HSE06@PBE run on monoclinic lanthanum orthotantalate (LaTaO₄) in No. 13, lattice parameters set to YTaO₄ values finished: calculated smallest direct gap = 6.221 eV
PBEsol+D3(BJ) run on CaPbO3 in I4/mcm finished: calculated smallest direct gap = 0.264 eV
WC run on tetragonal LaBiAl₂O₆ in No. 123 finished: calculated smallest direct gap = 3.353 eV
PBE run on monoclinic ordered Cd₀.₅Zn₀.₅O in No. 8, (001) in-plane biaxial strain of -0.75% (remark: doubtful: the gap is so narrow that the bands may be crossed or inverted) finished: calculated smallest direct gap = 0.066 eV
PBE0+D3(BJ) run on β-magnesium dihydride in No. 205 finished: calculated smallest direct gap = 5.238 eV
HSE06@PBE run on monoclinic Sn₂GeSiO₈ in No. 3 finished: calculated smallest direct gap = 4.026 eV
HSE06 run on CaCdZn2O4 in Amm2, +3% biaxial strain in the (010) plane finished: calculated smallest direct gap = 2.185 eV
HSE06@PBE run on monoclinic HfGeSiO₆ in No. 3 finished: calculated smallest direct gap = 6.112 eV